## AlBAs2 (No. 115), (001) biaxial strain, ε = +2%
PBEsol+SOC results
effective mass of electrons: 0.54 m₀

## Au2S (aurous sulfide) (No. 224), under an applied pressure of 1 GPa
DFT (PBE) results
effective mass of electrons: 0.45 m₀